DFT results

1. chalcopyrite MgSiP2 (space group I-42d), Ru substituting for Mg, 1 in 10: PBEsol substitution energy 2.32 eV